DFT results

[r2SCAN+rVV10] clean AlN (11-20) facet, reaction In (adatom) + Al (top layer) → In (top layer) + Al (adatom) (incorporation of an adatom), 1.07 nm² supercell: average In adatom–substrate bond length = 2.89 angstrom, average bond length between In in the topmost layer and the host atoms = 2.34 angstrom
[r2SCAN+rVV10] otherwise bare Si(001)-2×1 surface with a full top layer of Ge atoms, reaction In (adatom) + Ge (top layer) → In (top layer) + Ge (adatom) (incorporation of an adatom), 2.36 nm² supercell: average In adatom–substrate bond length = 2.74 angstrom, average bond length between In in the topmost layer and the host atoms = 2.65 angstrom
[r2SCAN+rVV10] otherwise bare Si(001)-2×1 surface with a full top layer of As atoms, reaction In (adatom) + As (top layer) → In (top layer) + As (adatom) (incorporation of an adatom), 2.36 nm² supercell: average In adatom–substrate bond length = 2.92 angstrom, average bond length between In in the topmost layer and the host atoms = 2.70 angstrom
[r2SCAN+rVV10] clean (111)B surface of GaAs with 2×2 reconstruction, neutral In atom on Ga's site, 1.66 nm² supercell: avg. In-host bond length (In in atomic layer 2) = 2.63 angstrom, mean length of the In atom's bonds to the host (in the fourth atomic layer) = 2.60 Å, d_avg of the In–host bonds with In in atomic layer 6 = 2.59 angstrom